First-principles data

| Compound | System | Functional | Remark | Nuclear quadrupole coupling constant C_Q of ⁶⁷Zn [MHz] | Electric field gradient asymmetry parameter |
|---|---|---|---|---|---|
| amorphous InGaZnO4 of low density (5.24 g/cm³) | Zn atom (bonded to 4 O; 2.40 Å from the defect) at interstitial H (charge +1; as a hydroxyl; nearest metals Zn at 2.4 Å, In at 2.6 Å, Zn at 2.6 Å, Zn at 2.8 Å and In at 2.9 Å) | r²SCAN | such values missed their lab check; a learned potential made the glass | -27.9 | 0.47 |